Calculated properties

| Crystal | Space group | System | Theory | Remark | Result |
|---|---|---|---|---|---|
| Rb₂TlI₃ | Immm | (001) in-plane biaxial strain of +1.5% | HISS+SOC | - | theoretical Eg (direct) 3.840 eV; strain energy 1.315 meV/atom; half-trace of the in-plane stress tensor (compression negative) 0.285 GPa |
| MAX-phase niobium gallium carbide | - | (0001) in-plane biaxial strain of -1.5% | HSE06 | without LO-TO splitting | highest Γ-point phonon frequency 680 cm⁻¹ |
| BaCaIr₂Ge₆ | Amm2 | - | HSE06 | - | volume per atom 20.3 Å³/atom |
| Cs3KPt2H4 | P-4m2 | on the lattice of KRb3Pt2H4 | r2SCAN | without LO-TO splitting | highest Γ-point phonon frequency 2043 cm⁻¹ |
| ordered Sn₀.₂₅Si₀.₂₅Ge₀.₅ | P4̄m2 | - | r2SCAN | - | volume per atom 24.7 Å³/atom |
| MnP-type platinum monogermanide | Pnma | - | HSE06 | - | softest optical mode frequency at q = 0 (negative if unstable) 45.97 cm⁻¹ |
| HfCuNi₃Zn | R3m | - | HSE06 | - | theoretical band gap 0.00 eV |
| SnPt₂Se₆ | C2/m | - | rVV10 | - | modulus of rigidity (Hill average) 20.16 GPa; isotropic Young's modulus in the Voigt–Reuss–Hill (VRH) scheme 52.25 GPa; Poisson's ratio (Voigt–Reuss–Hill average) 0.296 |
| Rh3Cu2In | P4/mmm | - | PBEsol | - | incompressibility 201 GPa |
| Hf₂CSe | R3̄m | - | r2SCAN | doubtful | ħω_p,c 0.945 eV; orientationally averaged ρλ figure of merit 35.69 10⁻¹⁶ Ω m²; ρ0 × λ (∥ c) 150.5 10⁻¹⁶ Ω m² |
| HfS₂ (hafnium disulfide) | Pa3̄ | - | HSE06+D3(BJ) | - | theoretical Eg (direct) 1.492 eV |
| NiAl₇ | Fm3̄m | in the TiAl₇ lattice | r2SCAN | - | magnetization M 0.00 Bohr magnetons per atom |
| Ga₂SnTe | I4̄2d | - | revTPSS | - | volume per atom 29.9 Å³/atom |
| ZrIr₂Zn | P4/mmm | - | HSE06 | - | softest optical mode frequency at q = 0 (negative if unstable) 134.2 cm⁻¹ |
| Ga₅AlAs₄Sb₂ | Pmm2 | in the Ga₅AlP₄Sb₂ lattice | SCAN | - | theoretical Eg (direct) 0.562 eV |
| SrPbO₂ | Pmmn | - | PBEsol | - | softest optical mode frequency at q = 0 (negative if unstable) 23.48 cm⁻¹; mean electronic dielectric constant ε∞ 5.221; mean long-wavelength refractive index 2.285 |
| TiV₂Mn | Immm | - | PET-OMat-S (machine-learned potential) | - | volume per atom 13.4 Å³/atom |
| Mg2RuIn | Imm2 | - | PBEsol | - | formation energy from the elements -0.06 eV atom⁻¹ |
| Sc₃In₂YN₆ | Amm2 | - | SevenNet-l3i5 (machine-learned potential) | without LO-TO splitting | highest Γ-point phonon frequency 562 cm⁻¹ |
| Cd₃Se₂Te | C2 | in the Hg₃Se₂Te lattice | PBEsol | - | theoretical band gap 0.00 eV |
| Al₃BPAsSb₂ | Amm2 | - | PET-OMAD-S (machine-learned potential) | doubtful: the cell is unstable against strain in DFT | θD^el 328.1 K |
| Ga6As5Sb | P3m1 | - | PET-MAD-S 1.6 (machine-learned potential) | without LO-TO splitting | highest Γ-point phonon frequency 273 cm⁻¹ |
| Co₂RuSi₂ | I4/mmm | (001) plane strained biaxially by +2%, remaining dimensions unchanged | r2SCAN | - | softest optical mode frequency at q = 0 (negative if unstable) -26.40 cm⁻¹ |
| YInN₂ | I4̄2d | - | MACE-MPA-0 (machine-learned potential) | - | stiffness matrix element C44 52.32 GPa; Poisson's ratio (Voigt–Reuss–Hill average) 0.362; vL (polycrystal) 5.087 km s⁻¹; vt (polycrystal) 2.364 km s⁻¹; θD^el 305.4 K |
| BaBi₂O₆ | P3̄1m | - | PBEsol | - | stiffness matrix element C33 79.62 GPa; stiffness matrix element C44 29.69 GPa; Poisson's ratio (Voigt–Reuss–Hill average) 0.320; vL (polycrystal) 4.091 km s⁻¹; vt (polycrystal) 2.107 km s⁻¹; θD^el 271.4 K |
| Rh₂Co₃Ni | C2/m | uniaxial strain ε = +1% along [001] | PBEsol | - | softest optical mode frequency at q = 0 (negative if unstable) 130.6 cm⁻¹ |
| L21 Fe₂MnGa | - | - | SevenNet-l3i5 (machine-learned potential) | not the ground state; without LO-TO splitting | highest Γ-point phonon frequency 264 cm⁻¹ |
| Cu₆TaVTe₈ | P4̄m2 | - | PBEsol | - | softest optical mode frequency at q = 0 (negative if unstable) 36.28 cm⁻¹ |
| BaAuGe₂ | R3̄m | - | r2SCAN | - | volume per atom 24.8 Å³/atom |
| YTeF | P6₃mc | - | r2SCAN | - | softest optical mode frequency at q = 0 (negative if unstable) 30.84 cm⁻¹; mean electronic dielectric constant ε∞ 5.892; mean long-wavelength refractive index 2.427 |
| Sr2Mg3O5 | Immm | - | HSE06 | - | theoretical band gap 3.33 eV |
| MoTlOCl4 | C2 | +1.5% biaxial strain in the (100) plane | HSE06 | - | theoretical band gap 1.86 eV |